Q: What does DFT-PBEsol give for Hg3Cd3S5Se in #156 (-1% biaxial strain in the (0001) plane)?
A: The strain energy is 1.678 meV atom⁻¹ and the average of the two in-plane principal stresses (tension taken as positive) is -0.939 GPa.

Task: estimate the DFT-PBEsol result for GeSi2N4 in Pm (+3% uniaxial strain along [100]) (remark: doubtful).
Answer: strain energy 8.128 meV atom⁻¹

Q: What does DFT (r2SCAN) give for SnZrSi2O8 in #71 (-4.5% biaxial strain in the (001) plane) (remark: doubtful: it includes the strain energy of another functional's geometry)?
A: The strain energy is 105.2 meV atom⁻¹.

Q: What does DFT (LDA) give for PbSnSi2Ge4 in #82 (-1% biaxial strain in the (001) plane)?
A: The strain energy is 1.841 meV atom⁻¹ and the average of the two in-plane principal stresses (tension taken as positive) is -1.254 GPa.

Task: estimate the DFT-PBE result for Ba2TiSnO6 in Pmm2 (+1.5% biaxial strain in the (001) plane, other dimensions held).
Answer: strain energy 6.427 meV atom⁻¹ and average of the two in-plane principal stresses (tension taken as positive) 4.723 GPa

Task: estimate the vdW-DF-C09 result for wurtzite GaP in P63mc (+2.4% uniaxial strain along [11-20], other dimensions held).
Answer: strain energy 5.443 meV atom⁻¹ and tension-positive uniaxial stress 3.412 GPa

Q: What does CHGNet 0.3.0 (machine-learned potential) give for AlTlH4 in #140 (+4.5% biaxial strain in the (001) plane, other dimensions held)?
A: The strain energy is 7.537 meV atom⁻¹ and the average of the two in-plane principal stresses (tension taken as positive) is 2.247 GPa.

Q: What does CHGNet 0.3.0 (machine-learned potential) give for Ta5SbAs3 in #8 (+1% biaxial strain in the (001) plane)?
A: The strain energy is 0.928 meV atom⁻¹ and the average of the two in-plane principal stresses (tension taken as positive) is 0.744 GPa.